Calculated properties

The reaction Si-O + NH3 → Si-NH2 + H-O of one molecule with one Si-O bond in a-TiSi2O6 (at one 1.66 Å bond picked for a low transition state, with the attacked Si bonded to 4 O, and the leaving O to 1 Si and 1 Ti at an angle of 142° to the bond) was studied in PBE0-D3(BJ) on r²SCAN+rVV10 geometries (remark: not checked against measurements; a learned potential made the glass; other bonds change too; the search is unsure in glasses with a metal; counted from a lower form of the glass), where its energy of the pre-reaction complex relative to the gas-phase molecule and the bare glass equals -0.09 eV.

The reaction Si-C + H2S → Si-SH + H-C of one molecule with one Si-C bond in organosilicate glass (SiCOH) with 25% of its bridges as Si-CH2-Si (Si32C16O48H32 model) (at one 1.84 Å bond picked as typical, with the attacked Si bonded to 3 O and 1 C, and the leaving C to 2 H and 2 Si at angles of 110°, 110° and 110° to the bond) was studied in rev-vdW-DF2 on r²SCAN+rVV10 geometries (remark: not checked against measurements; the glass is a bond-switching model), where its energy of the pre-reaction complex relative to the gas-phase molecule and the bare glass equals -0.48 eV.

The reaction Si-C + HCl → Si-Cl + H-C of one molecule with one Si-C bond in amorphous SiOCN containing 11 atomic percent hydrogen (modeled as Si40O40N18C10H14) (at one 1.98 Å bond picked for a low product, with the attacked Si bonded to 2 O, 1 N and 1 C, and the leaving C to 2 H and 2 Si at angles of 97°, 109° and 140° to the bond) was studied in r²SCAN+rVV10 (remark: not checked against measurements; the glass is a bond-switching model), where its energy of the pre-reaction complex relative to the gas-phase molecule and the bare glass equals -0.56 eV.

Within r²SCAN+rVV10, the reaction Ta-O + H2S → Ta-SH + H-O of one molecule with one Ta-O bond in amorphous Ta2O5 (at one 2.02 Å bond picked as typical, with the attacked Ta bonded to 6 O, and the leaving O to 2 Ta at an angle of 167° to the bond) (remark: not checked against measurements; a learned potential made the glass; other bonds change too; the search is unsure in glasses with a metal) is found to have an energy of the pre-reaction complex relative to the gas-phase molecule and the bare glass of 0.94 eV.

The reaction Si-C + HCl → Si-Cl + H-C of one molecule with one Si-C bond in hydrogenated a-SiC containing 42 atom % H (Si40C44H60 supercell) (at one 1.88 Å bond picked as typical, with the attacked Si bonded to 4 C, and the leaving C to 2 H and 2 Si at angles of 107°, 108° and 111° to the bond) was studied in r²SCAN on r²SCAN+rVV10 geometries (remark: not checked against measurements; the glass is a bond-switching model), where its energy of the pre-reaction complex relative to the gas-phase molecule and the bare glass equals -0.05 eV.

Within r²SCAN on r²SCAN+rVV10 geometries, the reaction Ti-O + CH3OH → Ti-OCH3 + H-O of one molecule with one Ti-O bond in a-TiO2 (at one 1.84 Å bond picked for a low transition state, with the attacked Ti bonded to 6 O, and the leaving O to 2 Ti at an angle of 101° to the bond) (remark: not checked against measurements; a learned potential made the glass; other bonds change too; the search is unsure in glasses with a metal; includes a lasting rearrangement of the glass) is found to have an energy of the pre-reaction complex relative to the gas-phase molecule and the bare glass of 0.44 eV.

Within r²SCAN+rVV10, the reaction Si-Si + HBr → Si-Br + H-Si of one molecule with one Si-Si bond in glassy SiO_x at x = 1.75 (Si40O70 structural model) (at one 2.35 Å bond picked as typical, with the attacked Si bonded to 3 O and 1 Si, and the leaving Si to 3 O and 1 Si at angles of 106°, 109° and 117° to the bond) (remark: not checked against measurements; the glass is a bond-switching model) is found to have an energy of the pre-reaction complex relative to the gas-phase molecule and the bare glass of -0.15 eV.

Within PBE0-D3(BJ) on r²SCAN+rVV10 geometries, the reaction B-O + HBr → B-Br + H-O of one molecule with one B-O bond in borophosphosilicate glass with three B and two P to 14 Si (modelled as Si28B6P4O75) (at one 1.38 Å bond picked as typical, with the attacked B bonded to 3 O, and the leaving O to 1 B and 1 P at an angle of 142° to the bond) (remark: not checked against measurements; the glass is a bond-switching model) is found to have an energy of the pre-reaction complex relative to the gas-phase molecule and the bare glass of -0.02 eV.

Within rev-vdW-DF2 on r²SCAN+rVV10 geometries, the reaction Hf-O + H2 → Hf-H + H-O of one molecule with one Hf-O bond in a-Hf2Si2O5N2 (at one 2.11 Å bond picked for a low product, with the attacked Hf bonded to 4 O and 2 N, and the leaving O to 3 Hf at angles of 91° and 122° to the bond) (remark: not checked against measurements; a learned potential made the glass; the search is unsure in glasses with a metal) is found to have an energy of the pre-reaction complex relative to the gas-phase molecule and the bare glass of 0.91 eV.

Within rev-vdW-DF2 on r²SCAN+rVV10 geometries, the reaction Si-O + CH3OH → Si-OCH3 + H-O of one molecule with one Si-O bond in a-HfSiO4 (at one 1.66 Å bond picked as typical, with the attacked Si bonded to 4 O, and the leaving O to 1 Si and 2 Hf at angles of 100° and 101° to the bond) (remark: not checked against measurements; a learned potential made the glass; other bonds change too; the search is unsure in glasses with a metal) is found to have an energy of the pre-reaction complex relative to the gas-phase molecule and the bare glass of -0.22 eV.

Within r²SCAN on r²SCAN+rVV10 geometries, the reaction Si-N + HCl → Si-Cl + H-N of one molecule with one Si-N bond in amorphous Si4O5N2 (at one 1.84 Å bond picked for a low product, with the attacked Si bonded to 3 O and 1 N, and the leaving N to 3 Si at angles of 110° and 142° to the bond) (remark: not checked against measurements; a learned potential made the glass) is found to have an energy of the pre-reaction complex relative to the gas-phase molecule and the bare glass of 1.93 eV.

Within r²SCAN on r²SCAN+rVV10 geometries, the reaction Si-H + HBr → Si-Br + H2 of one molecule with one Si-H bond in hydrogenated amorphous silicon, with 10% H (modelled as H12Si108) (at one 1.49 Å bond picked for a low transition state, with the attacked Si bonded to H at 1.49, Si at 2.32, Si at 2.32 and Si at 2.35 Å, and the leaving H to 1 Si) (remark: not checked against measurements; a learned potential made the glass; some cells of the glass have a lower form) is found to have an energy of the pre-reaction complex relative to the gas-phase molecule and the bare glass of 0.22 eV.